Computed values

In3Al2As5 in No. 166 / WC / formation energy: -0.14 eV per atom